DFT results

Formula & Theory & Result \\
\hline
6-fold supercell of the (10-11) grain boundary in ruthenium containing a monovacancy at the compressed site & LDA (SIESTA, unrelaxed, basis: double-ζ polarised, transmission mesh ang: 130) & specific GB resistivity γ 0.4119 fΩ m² \\
atomic oxygen on an Al monolayer on Mg/Al(111) at a strain of +8% & PET-MAD (a learned potential) & adsorption energy of oxygen at a coverage of 1/4 ML -5.30 eV; energy of adsorption of additional oxygen from 1/4 up to 1/2 monolayer coverage -5.74 eV; differential O adsorption energy from 1/2 to 1 ML -6.43 eV; perpendicular stretch frequency ν⊥ of O adatoms at 1/4 ML 287 cm⁻¹ \\